Crystal  System  Functional  Remark  Log10 of the reaction probability per collision from the gas (300 °C, if the layer doesn't block it)
HCOOH* dissociation to HCO* + OH* on Mo(321) with 1.8 acac/nm² preadsorbed  1.67 nm² cell, acac: acetylacetonate  harmonic transition-state theory on RPBE//rev-vdW-DF2  the layer has a lower arrangement that the search missed; any barrier to entering the layer is left out  -1.2
reaction Ru(MeCp)2* → Ru(cyclo[C(CH2)CHCHCHCH])(MeCp)* + H* on Ru(0001) precovered with 1.3 (MeCp) per nm²  1.59 nm² surface supercell  harmonic transition-state theory on optB88-vdW//rev-vdW-DF2  the same calculation in rev-vdW-DF2 missed its lab check on clean surfaces' barriers; any barrier to entering the layer is left out; may be too fast, as any rise to the separated fragments isn't counted  -0.6
Ir(CH2CHCH2)(CO)3(a) → Ir(CO)3(a) + CH2CHCH2(a) on Ir(111) precovered with 5.6 × 10¹⁴ CO/cm²  1.61 nm² surface supercell  harmonic transition-state theory on RPBE//rev-vdW-DF2  the barrier may be far too high, as the path may not begin at the reactant's lowest pose; may be too fast, as any rise to the separated fragments isn't counted  -16.1